PbZn3Te4 in R3m was studied in hybrid DFT (HSE06), where its density equals 5.779 g/cm³, its mean distance to the nearest neighbour equals 2.718 Å, its lattice constant a equals 4.388 Å, its lattice constant c equals 47.23 Å and its mean distance from the Pb site to its 4 nearest neighbours equals 3.139 Å.